Computed values

Ba3SrFe2Se9 [#156] by HSE06 (remark: not the ground state) -> density of states within about 0.4 eV of the Fermi energy 0.304 states/eV per atom, spin polarisation in the vicinity of the Fermi level -0.84 %, maximum atom-resolved spin moment 3.716 Bohr magnetons
Ta2TiNb12 [I4/m], -1.5% uniaxial strain along [001] by HSE06 -> density of states within about 0.4 eV of the Fermi energy 1.166 states/eV per atom, energy difference ΔE with respect to the unstrained lattice 1.647 meV per atom, uniaxial stress (tension positive) -2.025 GPa
ordered ScHf0.5Zr1.5Zn3 [#107], +2% (001) biaxial strain, out-of-plane dimension fixed by r2SCAN+SOC -> density of states within about 0.4 eV of the Fermi energy 0.666 states/eV per atom
CuAu3Ag2In4Sn2 [#38] by PBEsol (remark: doubtful: the k-mesh, or the interpolation on it, may be too coarse) -> density of states within about 0.4 eV of the Fermi energy 0.395 states/eV per atom, ΔE relative to the Fmm2 configuration 3.717 meV per atom